First-principles data

tetragonal Ti3Zn2Al (P4/mmm, no. 123) / PBEsol+SOC / D(E) averaged from about 0.2 eV below to about 0.2 eV above EF: 1.009 states/eV per atom